First-principles data

The reaction O-H* + In(acac)3 → O-In(acac)2* + Hacac (first ligand exchange) on hydroxylated β-Ga2O3(010), with 5.8 terminal OH and 5.8 bridging OH per nm² (1.37 nm² cell) was studied in rev-vdW-DF2//r2SCAN+rVV10 (remark: r2SCAN+rVV10 missed its lab check on barriers; crowded by its periodic images; the saddle may be that of another motion), where its energy barrier measured from the adsorbed state equals 0.55 eV, its transition-state energy relative to the separated reactants equals -0.94 eV and its reverse barrier (from the adsorbed state) equals 0.79 eV.

Within optB88-vdW//rev-vdW-DF2, the reaction IrCp(CO)2* + O* → Ir(cyclo[CCHCHCHCH])(CO)2* + OH* on Ir(111) precovered with 5.0 O per nm² (supercell area of 1.61 nm²) (remark: the same calculation in rev-vdW-DF2 missed its lab check on clean surfaces' barriers; an adsorbate's ring lies on the surface, and has nearly left its metal) is found to have an activation energy relative to the separately adsorbed reactants of 1.07 eV.

A defect pair of N at the O position and N at the O position (N_{O}–N_{O}) in tetragonal rutile SnO2 (charge +1, spin 1/2, about C1 symmetry, nucleus: N with 1 N at 1.42 Å and 3 Sn at 2.14 to 2.23 Å, part of the defect, 1.42 Å from the atom with the most spin) was studied in r2SCAN on HSE06 geometries (remark: this charge is never the stable one; in a test radical the isotropic part was over 25% off the all-electron value), where its ¹⁴N isotropic hyperfine coupling constant equals 8.14 MHz and its ¹⁴N anisotropic hyperfine constant b (A∥ = a + 2b) equals 9.50 MHz.

The recoil ejection of H from the surface of initially clean Si(100)-p(2×2) (asymmetric dimers) with 3.4 H/nm² added (H recoil perpendicular to and away from the surface, outermost site, 1 H–Si surface bond, cell area 1.18 nm², 0 K) was studied in HSE06 on r2SCAN geometries (remark: the same calculation in r2SCAN missed its lab check on differences between elements' cohesive energies), where its single-point removal energy of neutral H with no geometry optimization equals 3.49 eV.

the encounter complex for gas-phase conversion of HfHI3 and AlH3 into HfH2I2 and AlH2I by ligand exchange (multiplicity = 1) was studied in r2SCAN-D4//ωB97X-D3(BJ) (remark: not checked against measurements), where its ΔH(298 K) relative to separated reactants equals -173.1 kJ/mol.

Within RPBE//rev-vdW-DF2, Ni(CH3NC(CH3)NCH2)(Me-amd) adsorbed on Al-terminated Ni2Al3(10-11) (Me-amd: N,N'-dimethylacetamidinate) (remark: the same calculation in rev-vdW-DF2 missed its lab check) is found to have a formation energy taking Ni(s), CH4(g), NH3(g) and H2(g) as the reference states of 8.76 eV.

The band of the O-H stretch of hydrogen-bonded OH bonded to Si (one mode per cell) at the reacting site after the step O-H* + Hf(NEt2)4 → O-Hf(NEt2)3* + HNEt2 on α-cristobalite SiO2(101) surface with 4.9 single silanol groups per nm² (1.6 nm² surface cell) was studied in r2SCAN+rVV10 (remark: the product may have lower forms), where its mean internuclear distance r of the bonds taking part in the stretch equals 1.021 Å, its bond-parallel Cartesian force constant k_∥ between the two bonded atoms equals 25.8 eV/Å² and its H···N H-bond distance equals 1.70 Å.

the aqueous cleavage of the Si-Si bond of Si(SiH3)3-SiH3 (a cluster model of silicon) by F⁻ with NH4⁺ (3 further explicit waters, etchant at 1 mol/L, its parts already together, direct path with no adduct) was studied in B3LYP-D4/C-PCM (remark: this method missed its lab check), where its free energy difference at 25 °C between the two points that fix the ωB97M-V barrier (upper minus lower) equals 148.6 kJ/mol.

Within DD-PBE0 on HSE06 geometries, a defect pair of a Cu interstitial and Al at the Hf position (Cu_{i}–Al_{Hf}) in baddeleyite-type HfO2 (charge +3, spin 1/2, about C1 symmetry, nucleus: O with 3 Hf at 2.05 to 2.14 Å, 2.53 Å from the atom with the most spin) is found to have an isotropic hyperfine interaction with the oxygen-17 nucleus of -18.7 MHz, an electron–nuclear dipolar coupling constant T for ¹⁷O (A∥ = A_iso + 2T) of -21.2 MHz, a C_Q(¹⁷O) of -1.32 MHz and a site spin magnetisation (Voronoi-cell integration) of 0.124 electrons.

An O atom (bonded to 1 Ga and 3 Zn; 3.43 Å from the defect) at interstitial H (charge -1; as a hydroxyl; nearest metals Zn at 2.4 Å, Ga at 2.4 Å, Zn at 2.5 Å, Zn at 2.7 Å and Zn at 2.7 Å) in amorphous Ga-Zn mixed oxide with a molar Ga-to-Zn ratio of 1:5 was studied in r²SCAN (remark: such values missed their lab check; a learned potential made the glass; metals trap two of the electrons, and in HSE06 such forms are almost never as stable as charge +1; includes a lasting rearrangement of the glass), where its nuclear quadrupole coupling constant C_Q of ¹⁷O equals 2.80 MHz and its η (EFG) equals 0.67.

Within ωB97M-V/C-PCM//B3LYP-D4, H2F3⁻ attack on Si(OH)2F-OH in aqueous solution with Si–O bond cleavage (associative pathway, 3 additional explicit waters, etchant concentration 1 mol/L) (remark: this method missed its lab check; the change with temperature is unreliable) is found to have a log10(k_Eyring/s⁻¹) per bond at 80 °C with 1 mol/L etchant of 6.3.

A Ga atom (bonded to 4 O; 3.31 Å from the defect) at an O vacancy holding two H (charge 0; as two H on metals; the missing O was bonded to 4 In; nearest metals In at 2.1 Å, In at 2.2 Å, In at 2.4 Å, In at 2.6 Å and In at 3.8 Å) in In-Ga-Zn oxide (amorphous, 3:1:1 metal atomic ratio) was studied in r²SCAN (remark: not checked against measurements; a learned potential made the glass; the structure isn't a minimum in HSE06; with the core hole its sign may differ), where its Ga 1s BE shift (initial state only) vs. mean Ga BE of the defect-free film equals -0.01 eV and its Ga 1s binding energy shift without final-state effects, relative to the same atom in the absence of the defect equals 0.03 eV.

The etch step (*N)SiF3 + HF(g) + NH3(g) → *NH + NH3(g) + SiF4(g) (HF breaking the last Si-N back bond, with NH3 as the proton's relay; once the site has reacted with 2 HF) on a-Si3N4 surface at coverages of 4.3 nm⁻² for NH2 and 4.3 nm⁻² for NH (reacting Si initially has nearest neighbors F at 1.57, 1.58 and 1.59 Å and N at 1.68 Å and loses its bond to the one at 1.68 Å, 1.16 nm² cell) was studied in r2SCAN+rVV10 (remark: one patch of a glass that a learned potential made; one site of one small amorphous model; the reference surface relaxed to a lower form; the surface is metastable, as it has a lower form), where its E_HOMO − E_vac of the slab before reaction equals -5.09 eV and its energy of the lowest unoccupied state of the initial slab, referenced to vacuum equals -0.94 eV.

Within HISS + transition-state theory with a kT/h prefactor, a near-interface O vacancy in a-Al2O3/β-Ga2O3(-201) (0.7 Å into the amorphous Al2O3 from interface 2, total charge +2, reaction: H in the O vacancy + H on a nearby anion → the vacancy + H2) (remark: one path at one site in one model; not checked against measurements) is found to have a zero-point-corrected log10 of the reverse reaction rate in s⁻¹ at 125 °C of 10.8 and a zero-point-corrected log10 of the reverse reaction rate in s⁻¹ at 400 °C of 11.9.

La at the C position (La_{C}) in Si2CN4 in Aea2, orthorhombic was studied in G0W0@r2SCAN + r2SCAN relaxation energies (remark: less sure for a partly filled d or f shell; an unsure finite-size correction; the host's gap may be too narrow; a doubtful quasiparticle; not converged with the cell's size; not checked against measurements), where its E(+3/+2) - E_VBM equals 1.77 eV.

an orthorhombic (Pca2_1) Hf0.5Zr0.5O2(001) ferroelectric capacitor with N-terminated TiN(111) electrodes at zero bias (abrupt monodomain MFM stack, ordered alloy of 8 cation layers, rs-TiN strained to the ferroelectric's lattice, P with respect to cubic fluorite) was studied in r2SCAN+rVV10 (remark: not checked against measurements; an electrode reconstructed), where its out-of-plane polarisation at the film centre normalised to the bulk value equals 126 %.

A surface Ag atom (bonded to 9 Ag, and to C of the adsorbate; 0.1 Å above the adsorbate-free surface's top heavy atom) beside the adsorbed product of the step ZnEt2 → ZnEt* + Et* on pristine Ag(111) (coverage 0.87 × 10¹⁴ cm⁻²) was studied in RPBE ΔSCF on r2SCAN+rVV10 geometries (remark: its lab check passed, but had no case like this; the product may have lower forms), where its Ag 3d5/2 core-level binding energy (CLBE, Fermi-level reference, aligned to one measured peak) equals 368.14 eV and its Ag 3d5/2 core-level shift with respect to the substrate line equals -0.18 eV.

Within RPBE + defect scattering theory, one added atom of silicon in CoSi2 in Fm-3m, cubic (having replaced one Co by kick-out, that Co pushed off its site) (remark: not checked against measurements; less reliable, as a host atom has left its site) is found to have a dilute-limit defect resistivity per at.% of 15.2 μΩ cm per at.%.

Within HSE06 on r2SCAN geometries, an O atom (bonded to 2 In and 2 Zn; 3.19 Å from the defect) at an O vacancy holding one H (charge -1; as H on metal; the missing O was bonded to 2 In and 1 Ga; nearest metals In at 1.8 Å, In at 1.8 Å, Ga at 2.1 Å, In at 3.1 Å and Ga at 3.2 Å) in In-Ga-Zn oxide (amorphous, 4:2:3 metal atomic ratio) (remark: such values missed their lab check; a learned potential made the glass; it may ionize in a larger cell; metals trap two of the electrons, and in HSE06 such forms are almost never as stable as charge +1) is found to have a nuclear quadrupole coupling constant C_Q of ¹⁷O of -4.60 MHz.

InAlP2 (P-4m2) with Si on 3.12% of the In sites (3.4×10²⁰ cm⁻³) (ordered alloy, periodic array of neutral dopants, at the undoped r2SCAN lattice, no spin-orbit coupling) was studied in TASK on r2SCAN geometries (remark: not checked against measurements), where its height of the conduction valley at 0.21 of the Γ-to-Z distance above the conduction band minimum in the pristine host equals 0.109 eV, its variation with doping of E_c − E_CBM for the valley at 0.21 of the way from Γ to Z equals 0.007 eV, its separation of the R conduction valley above the conduction band edge in the pristine host equals 0.103 eV and its variation with doping of E_c,R − E_CBM equals 0.027 eV.

Within ωB97X-D3(BJ), the gas-phase addition of H2S to OsO4 to form OsO3(OH)(SH) is found to have a H···S distance for the cleaved bond in the product of 2.58 Å, a Mayer bond index for the cleaved H-S bond in the product of 0.00, a distance between the newly bonded Os and S atoms in the product of 2.32 Å, a Mayer bond order (MBO) of the newly formed Os–S bond in the product of 1.07, a distance between the newly bonded H and O atoms in the product of 0.97 Å and a Mayer bond order (MBO) of the newly formed H–O bond in the product of 0.95.

A Hf atom (bonded to 4 F, and to 3 N of the surface) of intact adsorbed HfF4 on fully NH-covered TiN(111), with NH on the N sites that continue the bulk lattice (coverage 1.08 × 10¹⁴ cm⁻²) was studied in r2SCAN ΔSCF on r2SCAN+rVV10 geometries (remark: not checked against measurements; an idealized termination; less sure for a transition metal in a compound), where its E_B(Hf 4f7/2) + Φ(adsorbate-free surface) − E_B(Hf 4f7/2 of Hf bonded to 4 F in gas-phase HfF4) equals -6.36 eV, its initial-state Hf 4f7/2 binding energy shift (vs. Hf bound to 4 F in gaseous HfF4, work function of the adsorbate-free surface added) equals -3.47 eV and its final-state (FS) term of the Hf 4f7/2 CLS (ref. Hf bound to 4 F in HfF4 gas, adsorbate-free surface WF added) equals -2.89 eV.

Within CCSD(T)//ωB97X-D3(BJ), the gas-phase dissociative ionization e⁻ + InCpMe2 → InMe2 + Cp⁺ + 2 e⁻ (remark: not checked against measurements) is found to have a 0 K thermochemical threshold energy of 11.06 eV.

The reaction CaCl2* + NH3(g) → CaCl2(NH3)* at a top Ca atom (originally bonded to 5 O) on clean CaO(100) (1.37 nm² supercell) was studied in r2SCAN+rVV10 (remark: not checked against measurements; a state may be metastable), where its ΔE of ligand uptake equals -0.18 eV.